{"formula": "Ga3Cu2La", "sg": "P6/mmm, No. 191", "case": "(11-20) facet", "xc": "r²SCAN", "surface energy σ [J m-2]": 1.07}
{"formula": "Sn4Ir3", "sg": "Pnma, No. 62", "case": "(101) facet", "xc": "PBEsol", "surface energy σ [J m-2]": 1.02}
{"formula": "RhRuCe", "sg": "Imma, No. 74", "case": "(013) facet", "xc": "r²SCAN", "surface energy σ [J m-2]": 1.50}
{"formula": "V5Ba5O14", "sg": "P-3m1, No. 164", "case": "(11-20) facet", "xc": "r²SCAN", "surface energy σ [J m-2]": 0.92}
{"formula": "CdNa2S2", "sg": "Ibam, No. 72", "case": "(121) facet", "xc": "r2SCAN+rVV10", "surface energy σ [J m-2]": 0.47}
{"formula": "Cs3Mg2Cl7", "sg": "I4/mmm", "case": "(001) surface", "xc": "r2SCAN+rVV10", "surface energy σ [J m-2]": 0.14}
{"formula": "AlB2-type LuB2", "case": "(10-11) facet", "xc": "r²SCAN", "surface energy σ [J m-2]": 2.19}
{"formula": "AlCdSbTe", "sg": "R3m, No. 160", "case": "(11-20) facet", "xc": "r2SCAN+rVV10", "surface energy σ [J m-2]": 0.53}
{"formula": "HfLu11Sb3SiO28", "sg": "C2/m, No. 12", "case": "(40-1) facet", "xc": "r²SCAN", "surface energy σ [J m-2]": 1.26}
{"formula": "CuPd2La", "sg": "I4/mmm, No. 139", "case": "(213) facet", "xc": "r²SCAN", "surface energy σ [J m-2]": 0.84}
{"formula": "Y3LaS6", "sg": "P2_1/m, No. 11", "case": "(10-3) facet", "xc": "r²SCAN", "surface energy σ [J m-2]": 0.76}
{"formula": "La2Pt3Si", "sg": "Pmm2", "case": "(111) surface", "xc": "r²SCAN", "surface energy σ [J m-2]": 1.02}
{"formula": "Sn2Ca6NF", "sg": "Fm-3m, No. 225", "case": "(331) facet", "xc": "r²SCAN", "remark": "may be polar", "surface energy σ [J m-2]": 0.90}
{"formula": "Sn2ZnCdAs4", "sg": "I-4, No. 82", "case": "(213) facet", "xc": "r²SCAN", "surface energy σ [J m-2]": 0.72}
{"formula": "Ti2CS", "sg": "P63/mmc", "case": "(0001) surface", "xc": "r2SCAN+rVV10", "surface energy σ [J m-2]": 2.00}
{"formula": "TcHf7Mg16O32", "sg": "C2/m, No. 12", "case": "(11-1) facet", "xc": "r²SCAN", "surface energy σ [J m-2]": 1.32}
{"formula": "C15 Ir2Ca", "sg": "Fd-3m, No. 227", "case": "(211) facet", "xc": "r²SCAN", "surface energy σ [J m-2]": 1.87}
{"formula": "Ti2Sn", "sg": "P-62m", "case": "(10-11) surface", "xc": "r²SCAN", "remark": "perhaps lowered by a distortion", "surface energy σ [J m-2]": 1.31}
{"formula": "WYSrNaO6", "sg": "P2_1, No. 4", "case": "(11-1) facet", "xc": "r²SCAN", "surface energy σ [J m-2]": 1.16}
{"formula": "In8PdBi8Sr7Ba8O48", "sg": "P1, No. 1", "case": "(11-1) facet", "xc": "r²SCAN", "surface energy σ [J m-2]": 1.14}
{"formula": "Mg2GeO4", "sg": "Fd-3m", "case": "(210) surface", "xc": "r²SCAN", "surface energy σ [J m-2]": 1.92}
{"formula": "Zn2MgS3", "sg": "Cc, No. 9", "case": "(33-1) facet", "xc": "r²SCAN", "surface energy σ [J m-2]": 0.59}
{"formula": "Ga2Co3Gd", "sg": "P6/mmm, No. 191", "case": "(10-11) facet", "xc": "r²SCAN", "surface energy σ [J m-2]": 1.75}
{"formula": "C14 Mg2Y", "sg": "P6_3/mmc, No. 194", "case": "(11-20) facet", "xc": "r²SCAN", "surface energy σ [J m-2]": 1.00}
{"formula": "Zr2ScN2", "sg": "Immm, No. 71", "case": "(103) facet", "xc": "r²SCAN", "surface energy σ [J m-2]": 1.46}
{"formula": "Cd3Cu2P10", "sg": "R3m, No. 160", "case": "(10-14) facet", "xc": "r2SCAN+rVV10", "remark": "may be polar", "surface energy σ [J m-2]": 0.90}
{"formula": "GaAgPd2", "sg": "P4/mmm, No. 123", "case": "(103) facet", "xc": "r²SCAN", "surface energy σ [J m-2]": 1.30}
{"formula": "Pd2Y3", "sg": "R-3, No. 148", "case": "(0001) facet", "xc": "r²SCAN", "surface energy σ [J m-2]": 1.09}
{"formula": "Cu3RhMg2", "sg": "R-3m, No. 166", "case": "(21-31) facet", "xc": "r²SCAN", "surface energy σ [J m-2]": 1.53}
{"formula": "AlIn3P4", "sg": "P-43m, No. 215", "case": "(110) facet", "xc": "r2SCAN+rVV10", "surface energy σ [J m-2]": 0.91}
{"formula": "Ag2CdSnS4", "sg": "I-42m", "case": "(001) surface", "xc": "r²SCAN", "surface energy σ [J m-2]": 0.28}
{"formula": "Bi2Ca3O", "sg": "Cmcm, No. 63", "case": "(021) facet", "xc": "r2SCAN+rVV10", "surface energy σ [J m-2]": 0.74}